Crystal & Space group & Method & Result \\
\hline
InAu$_{4}$GeSb$_{2}$ & Fmmm & r2SCAN meta-GGA & elastic constant C$_{11}$ 111 GPa; elastic constant C$_{12}$ 103 GPa; elastic constant C$_{13}$ 50.4 GPa; elastic constant C$_{22}$ 113 GPa; elastic constant C$_{23}$ 49.9 GPa; elastic constant C$_{33}$ 151 GPa \\
TiZnO$_{3}$ & Cmc2$_{1}$ & r2SCAN meta-GGA & elastic constant C$_{44}$ 50.8 GPa; elastic constant C$_{55}$ 71.9 GPa; elastic constant C$_{66}$ 55.1 GPa \\
defect chalcopyrite In$_{2}$CdTe$_{4}$ & I$\bar{4}$ & r2SCAN+rVV10 & elastic constant C$_{11}$ 39.6 GPa; elastic constant C$_{12}$ 21.4 GPa; elastic constant C$_{13}$ 23.5 GPa; elastic constant C$_{33}$ 41.5 GPa; elastic constant C$_{44}$ 21.4 GPa; elastic constant C$_{66}$ 20.7 GPa \\
TeO$_{3}$ & C2/m & r2SCAN+rVV10 & elastic constant C$_{44}$ 11.2 GPa; elastic constant C$_{55}$ 14.8 GPa; elastic constant C$_{66}$ 53.4 GPa; elastic constant C$_{15}$ 0.6 GPa; elastic constant C$_{25}$ -2.8 GPa; elastic constant C$_{35}$ -0.2 GPa \\
CrRbCl$_{3}$ & P$\bar{1}$ & r2SCAN+U+rVV10 & elastic constant C$_{45}$ 0.3 GPa; elastic constant C$_{46}$ -1.0 GPa; elastic constant C$_{56}$ -3.6 GPa \\
RuP$_{3}$ & P$\bar{1}$ & r2SCAN meta-GGA & elastic constant C$_{44}$ 136 GPa; elastic constant C$_{55}$ 112 GPa; elastic constant C$_{66}$ 130 GPa; elastic constant C$_{14}$ 5.3 GPa; elastic constant C$_{15}$ -17.7 GPa; elastic constant C$_{16}$ -24.7 GPa \\
La$_{4}$As$_{2}$O$_{4}$S$_{5}$ & P1 & r2SCAN meta-GGA & elastic constant C$_{24}$ 2.4 GPa; elastic constant C$_{25}$ -1.8 GPa; elastic constant C$_{26}$ -2.2 GPa; elastic constant C$_{34}$ 8.7 GPa; elastic constant C$_{35}$ -7.6 GPa; elastic constant C$_{36}$ -6.2 GPa \\
Ni$_{2}$Ba$_{2}$ClF$_{7}$ & P2$_{1}$/m & r2SCAN+U & elastic constant C$_{44}$ 40.4 GPa; elastic constant C$_{55}$ 27.1 GPa; elastic constant C$_{66}$ 29.0 GPa; elastic constant C$_{15}$ 7.0 GPa; elastic constant C$_{25}$ 0.0 GPa; elastic constant C$_{35}$ -11.6 GPa \\
cubic BiKO$_{3}$ & Pn$\bar{3}$ & r2SCAN meta-GGA & elastic constant C$_{11}$ 128 GPa; elastic constant C$_{12}$ 33.0 GPa; elastic constant C$_{44}$ 24.3 GPa \\
CaP4 & P21/c & r2SCAN meta-GGA & elastic constant C$_{44}$ 36.9 GPa; elastic constant C$_{55}$ 24.4 GPa; elastic constant C$_{66}$ 30.4 GPa; elastic constant C$_{15}$ -4.6 GPa; elastic constant C$_{25}$ -0.6 GPa; elastic constant C$_{35}$ -14.4 GPa \\
SnNbHf$_{2}$ & P4/mmm & r2SCAN meta-GGA & elastic constant C$_{11}$ 188 GPa; elastic constant C$_{12}$ 105 GPa; elastic constant C$_{13}$ 108 GPa; elastic constant C$_{33}$ 179 GPa; elastic constant C$_{44}$ 97.5 GPa; elastic constant C$_{66}$ 50.4 GPa \\
InZnPdRh & Pmmm & r2SCAN meta-GGA & elastic constant C$_{44}$ 71.4 GPa; elastic constant C$_{55}$ 87.8 GPa; elastic constant C$_{66}$ 95.8 GPa \\